DFT results

rhombohedral Sb2Te3 [R-3m], C on Te's site, on the 6c site with 3 Sb neighbours at a mean 3.00 Å / r2SCAN+rVV10 / d_min(C–Sb), q = -2 2.13 angstrom / distance of the C atom from the lattice site, charge -2 0.84 angstrom